NaCaDyF6 (space group P3) by r2SCAN -> hole effective mass in the ab plane 12 mₑ, m*_h,∥c 5.6 mₑ